CrRh3 in Pm-3m, +3.6% uniaxial strain along [111], other dimensions held; r²SCAN; mean nearest-neighbour distance 2.680 Å; smallest first-neighbour distance of chromium 2.680 Å; maximum first-shell bond length around chromium 2.745 Å
TaNb5W4Al2 in I4mm; PET-OMat-S (machine-learned potential); elastic constant C44 59.12 GPa; ν_VRH 0.344; polycrystalline longitudinal elastic wave velocity vl 4.920 km s⁻¹; shear sound speed (polycrystalline) 2.396 km s⁻¹; ΘD (elastic) 310.8 K